Simulation summary

Compound; Space group; Theory; Result
MgAg2Sb; I4/mmm; DFT-r2SCAN; "Mg-site Vzz -0.24 ×10²¹ V/m²; (Vxx − Vyy)/Vzz at the Mg site 0.00; magnitude of the Mg quadrupole coupling constant 1.18 MHz; highest NQR transition frequency for Mg 0.353 MHz; Ag-site Vzz 1.17 ×10²¹ V/m²; (Vxx − Vyy)/Vzz at the Ag site 0.00"
AmTiSiO5; Cc; r2SCAN+U; "Ti-site Vzz -5.65 ×10²¹ V/m²; (Vxx − Vyy)/Vzz at the Ti site 0.37; magnitude of the Ti quadrupole coupling constant 33.8 MHz; highest NQR transition frequency for Ti 7.13 MHz; Si-site Vzz 0.94 ×10²¹ V/m²; (Vxx − Vyy)/Vzz at the Si site 0.85"
Bi2PdBa7O2; I4/mmm; r2SCAN+rVV10; "Bi-site Vzz -10.3 ×10²¹ V/m²; (Vxx − Vyy)/Vzz at the Bi site 0.00; magnitude of the Bi quadrupole coupling constant 105 MHz; highest NQR transition frequency for Bi 17.5 MHz; O-site Vzz 2.36 ×10²¹ V/m²; (Vxx − Vyy)/Vzz at the O site 0.00"
SnNa2Br6; P-31m; r2SCAN+rVV10; "Br-site Vzz 37.3 ×10²¹ V/m²; (Vxx − Vyy)/Vzz at the Br site 0.05; magnitude of the Br quadrupole coupling constant 279 MHz; highest NQR transition frequency for Br 139 MHz"
RuV3; Cmcm; DFT-r2SCAN; "Ru-site Vzz -2.70 ×10²¹ V/m²; (Vxx − Vyy)/Vzz at the Ru site 0.18; magnitude of the Ru quadrupole coupling constant 30.0 MHz; highest NQR transition frequency for Ru 8.94 MHz"
Ir2FeTi; P4/mmm; DFT-r2SCAN; "Ti-site Vzz -1.22 ×10²¹ V/m²; (Vxx − Vyy)/Vzz at the Ti site 0.00; magnitude of the Ti quadrupole coupling constant 7.27 MHz; highest NQR transition frequency for Ti 1.56 MHz; Fe-site Vzz 2.30 ×10²¹ V/m²; (Vxx − Vyy)/Vzz at the Fe site 0.00"
Rb3Cs2F6; C2/m; DFT-r2SCAN; "Cs-site Vzz 4.46 ×10²¹ V/m²; (Vxx − Vyy)/Vzz at the Cs site 0.20; magnitude of the Cs quadrupole coupling constant 0.370 MHz; highest NQR transition frequency for Cs 0.079 MHz"
Pd4Mg3Sc2; P-3m1; DFT-r2SCAN; "Sc-site Vzz 1.92 ×10²¹ V/m²; (Vxx − Vyy)/Vzz at the Sc site 0.00; magnitude of the Sc quadrupole coupling constant 10.2 MHz; highest NQR transition frequency for Sc 2.19 MHz"